Computed values

Compound & Symmetry & Method & Density of states within about 0.4 eV of the Fermi level [states/eV per atom] & Energy of mixing from TaVGa and TaVGe in the Imma structure [meV/atom] \\
\hline
monoclinic Ta$_{4}$V$_{4}$GaGe$_{3}$ & P2/m & HSE06 & 0.430 & -11.71 \\